Calculated properties

r2SCAN meta-GGA predicts that the (1 0 0) face of NiPt3 [P4/mmm] (outermost layer half a plane of NiPt, subsurface 2 Pt) has a work function of 5.09 eV.

r2SCAN meta-GGA gives the (1 1 0) face of LaV2Al20 [Fd-3m] (outermost layer LaVAl5, subsurface 5 Al) a work function of 3.91 eV.

r2SCAN+rVV10 gives the (1 1 0) face of Sr3InO [Pm-3m] (outermost layer 2 Sr, subsurface SrInO) a work function of 2.74 eV.

r2SCAN meta-GGA predicts that the (1 0 0) face of Zr8CN2 [C2/m] (outermost layer Zr, subsurface Zr3N) has a work function of 3.45 eV.

r2SCAN meta-GGA gives the (01-11) face of LiYCu2P2 [P-3m1] (outermost layer half a plane of Li, subsurface Cu) a work function of 3.07 eV.

r2SCAN meta-GGA predicts that the (2 1 1) face of Th3P4-type Nd3S4 (outermost layer S, subsurface S and Nd) has a work function of 3.89 eV.

r2SCAN meta-GGA predicts that the (001) surface of Ba2SrB18 [P4/mmm] (ending in half a plane of Ba over B, 4 B, B and Sr) has a work function of 2.39 eV.

r2SCAN meta-GGA predicts that the (1 0 0) face of Ba2IrPtIn4 [Amm2] (outermost layer In, subsurface BaIr) has a work function of 3.62 eV.

r2SCAN meta-GGA gives the (1 0 -1) face of NbMn2P12 [C2/c] (outermost layer P, subsurface 3 P) a work function of 5.24 eV.

r2SCAN meta-GGA predicts that the (001) surface of CoPd [Cmcm] (ending in CoPd over CoPd) has a work function of 4.67 eV.

r2SCAN meta-GGA gives the (10-10) face of Sc3RhGa3Ge2 [P-62m] (outermost layer Sc, subsurface Ge) a work function of 3.59 eV.

r2SCAN meta-GGA predicts that the (11-21) face of NdPtSn [P-62m] (outermost layer 2 Pt, subsurface 2 Nd) has a work function of 3.44 eV.